First-principles data

Zr2Zn3Al (R-3m) was studied in PBEsol, where its B$_{0}$ equals 119 GPa.
Mg$_{15}$Cd (#187) was studied in r2SCAN, where its B$_{0}$ equals 41 GPa.